{"compound": "monoclinic Sr2MnPbTe4", "space_group": "P2/m, #10", "method": "optPBE-vdW", "net magnetic moment [μB per atom]": 0.62}
{"compound": "rhombohedral SrNiMn2", "space_group": "R3m, #160", "method": "LAK", "remark": "not the ground state", "net magnetic moment [μB per atom]": 2.13}
{"compound": "TiPd5Si4", "space_group": "P4/mmm", "system": "on the lattice of TiRu5Si4", "method": "DFT-r2SCAN", "net magnetic moment [μB per atom]": 0.10}
{"compound": "rhombohedral Hf2CrN", "space_group": "R-3m, #166", "method": "DFT-HSE06", "net magnetic moment [μB per atom]": 1.08}
{"compound": "monoclinic Pt4Ni", "space_group": "C2/m, #12", "method": "PBEsol+SOC", "net magnetic moment [μB per atom]": 0.23}
{"compound": "Li3CeBi2", "space_group": "P-3m1", "system": "+0.75% biaxial strain in the (10-10) plane", "method": "DFT-PBEsol", "net magnetic moment [μB per atom]": 0.17}
{"compound": "trigonal ReFePt", "space_group": "P3m1, #156", "method": "DFT-r2SCAN", "remark": "not the ground state", "net magnetic moment [μB per atom]": 1.01}
{"compound": "orthorhombic MgMnPt2", "space_group": "Pmmm, #47", "method": "DFT-PBEsol", "net magnetic moment [μB per atom]": 0.00}